An O atom (bonded to 1 In and 2 Zn; 2.81 Å from the defect) at an O vacancy (charge +2; the missing O was bonded to 3 In and 1 Zn; nearest metals Zn at 1.9 Å, In at 2.3 Å, In at 2.6 Å, In at 2.7 Å and In at 3.2 Å) in amorphous oxide of In and Zn in the atomic ratio 2:1 was studied in HSE06 on r2SCAN geometries (remark: such values missed their lab check; a learned potential made the glass), where its ¹⁷O QCC (C_Q) equals 6.12 MHz.
Within DD-RSH-CAM, Er on Si's site in Si2ON2 [Cmc21] (remark: the carriers may be the host's own; a charge may not be stable; the host's gap may be too wide; this method missed its lab check; 4f levels left out) is found to have a trap level Et − Ev (3+/0) of 1.49 eV and a trap depth Ec − Et (3+/0) of 6.62 eV.
CH₃C(C)O(a) → CH₂C(C)O(a) + H(a) on the Mo(321) facet was studied in RPBE//rev-vdW-DF2, where its energy barrier for the surface reaction from the adsorbed initial state equals 0.70 eV.
An ordered monolayer of the phosphonic acid C10H6F17O3P (R-PO(OH)2 → RPO3H* + ½ H2, R = 1H,1H,2H,2H-perfluorodecyl) on W(110) (clean surface) (coverage 2.83 molecules nm⁻², 1 per surface cell) was studied in BEEF-vdW on rev-vdW-DF2 geometries (remark: not checked against measurements), where its reaction energy per molecule relative to the uncoated surface and gas-phase molecules (negative = favorable) equals -2.80 eV and its Φ_bare equals 5.07 eV.
Within PBEsol ΔSCF on r2SCAN+rVV10 geometries, a surface O atom (bonded to H and 2 Al; donating an H bond to O; 2.5 Å below the adsorbate-free surface's top heavy atom) beside intact adsorbed Al(NMe2)3 on amorphous Al₂O₃ surface with OH at an areal density of 7.2 nm⁻² (θ = 0.90 nm⁻²) (remark: its lab check passed, but had no case like this; one small patch, and a learned potential made the glass; the surface is metastable, as it has a lower form; at best metastable, as a reacted form is lower; a bond of the surface opens) is found to have a BE(O 1s) relative to E_vac of the surface prior to adsorption (single-line experimental calibration) of 537.93 eV and an O 1s binding energy shift relative to the substrate peak of 1.89 eV.
HgBa [Pm3̄m, No. 221] (r2SCAN-relaxed structure) was studied in LAK + Boltzmann transport with a constant mean free path (remark: the same calculation in r2SCAN missed its lab check; the mean Hall coefficient's sign depends on the scattering that is assumed), where its ordinary RH at 295 K (low-field limit, negative if electron-like) equals 1.64 ×10⁻¹⁰ m³/C.
the elementary step AlI₂* + CuI* → AlI₃* + Cu* on Al-terminated θ-CuAl₂(001) was studied in r2SCAN+rVV10//rev-vdW-DF2 (remark: this method puts whole depositions too far uphill; the surface itself rearranges), where its reaction energy with each species adsorbed separately equals 0.28 eV.
the product complex of the gas-phase silylation Ru(acac)2(CO)2 + Si2H6 → Ru(SiH3)(acac)(CO)2 + SiH3OC(CH3)(CHC(CH3)(O)) (singlet; acac: acetylacetonate) was studied in PW6B95-D3(BJ)//ωB97X-D3(BJ) (remark: not checked against measurements), where its enthalpy at 298 K with respect to the infinitely separated reactants equals -74.0 kJ mol⁻¹.
Within transition-state theory on rev-vdW-DF2//r2SCAN+rVV10, the reaction MoCp2H2 → MoH2(C5H5)* + C5H5* (MoCp2H2 = bis(cyclopentadienyl)dihydridomolybdenum) at a full inhibitor layer of bis(dimethylamino)dimethylsilane (bound by SiMe2(NMe2)2 → SiC4H12N* + C2H6N*; 1.1 per nm²) on bare TiN(100) (1.78 nm² cell, gas at 10 Pa) (remark: not checked against measurements; its electronic state is in doubt; with estimated vibrations) is found to have a base-10 logarithm of the per-site net rate in s⁻¹ at 150 °C, assuming no competing reactions of -24.3, a base-10 logarithm of the per-site net rate in s⁻¹ at 250 °C, assuming no competing reactions of -19.9 and a base-10 logarithm of the per-site net rate in s⁻¹ at 350 °C, assuming no competing reactions of -16.8.
Within r2SCAN+rVV10//rev-vdW-DF2, Al(Me-amd)(CH₃)₂ on the Al/Ir-terminated IrAl(110) surface (Me-amd: N,N'-dimethylacetamidinate) (remark: the same calculation in rev-vdW-DF2 missed its lab check) is found to have an adsorption energy (negative values indicate binding) of -2.25 eV and a ΔE_form (ref. Al(s), CH₄(g), NH₃(g), H₂(g)) of 3.01 eV.
Within DFT-LDA, polar orthorhombic (Pca21) Hf0.5Zr0.5O2 with Sc on 6.25% of the cation sites and compensating vacancies on 1.56% of the O sites ((111) film at +1% biaxial strain, one quasi-random Hf15Zr15Sc2O63 cell, uniform polarization reversal with the polar and spacer layers swapping roles) (remark: the same calculation in r2SCAN+rVV10 missed its lab check; real films switch at far lower fields) is found to have an intrinsic coercive field from the maximum slope of the switching path, forward of 9.9 MV/cm and a backward-switching intrinsic Ec, from the steepest gradient of the energy–polarization path of 9.7 MV/cm.
Within HSE06 ΔSCF on r2SCAN+rVV10 geometries, a B atom (bonded to 3 F, and to O of the surface) of intact adsorbed BF3 on amorphous InGaZnO₄ surface with OH at an areal density of 6.9 nm⁻² (θ = 0.86 nm⁻²) (remark: not checked against measurements; one small patch, and a learned potential made the glass; the surface is metastable, as it has a lower form; partly dissociated, with a bond stretched by over 18%; a bond of the surface opens) is found to have a B 1s BE shift from B with 3 bonded F neighbors in BF₃ vapor of -4.11 eV.
a two-atom system of uncharged Ar and In in free space (lowest electronic state identified) was studied in scalar-relativistic r2SCAN, where its highest occupied molecular orbital (HOMO) energy at r = 3.25 Å equals -2.98 eV.
Within PBEsol ΔSCF on r2SCAN geometries, a substitutional Zn impurity paired with a substitutional Bi impurity in Si (charge -1, atom: Zn with 3 Si at 2.32 Å and 1 Bi at 2.65 Å, part of the defect) (remark: such values missed their lab check, which had only other elements; one k-point can split like atoms by about 0.3 eV) is found to have a Zn 2p binding energy minus that of zinc substituting for silicon in charge state -2 of 0.59 eV.
One impact of a neutral 50 eV Ar atom on rearranged amorphous Si₃N₄ with F and NH (incident along the normal, on a line that passes 1.77 Å from H 0.7 Å above the top and 1.30 Å from N at the top, slab at 0 K, depths below the host's highest atom, negative above it) was studied in r2SCAN molecular dynamics (remark: the total energy wasn't well conserved; one trajectory, not a mean; a learned potential made the glass), where its projectile kinetic energy at 25 fs equals 14.58 eV, its projectile kinetic energy at 33.1 fs equals 6.35 eV, its projectile kinetic energy at 58.3 fs equals 3.13 eV, its projectile kinetic energy at 100.8 fs equals 1.58 eV, its projectile kinetic energy at 157.3 fs equals 2.76 eV and its projectile kinetic energy at 190.2 fs equals 2.85 eV.
Within scalar-relativistic LDA, an isolated pair of neutral Cs and Re atoms (lowest electronic state found, relative to the separate atoms) (remark: not checked against measurements; lacks spin-orbit coupling, which matters here) is found to have an interatomic potential at 1.2 Å of 134.7 eV, an interatomic potential at 1.3 Å of 87.93 eV, an interatomic potential at 1.4 Å of 57.43 eV, an interatomic potential at 1.5 Å of 37.60 eV, an interatomic potential at 1.6 Å of 24.26 eV and an interatomic potential at 1.8 Å of 9.174 eV.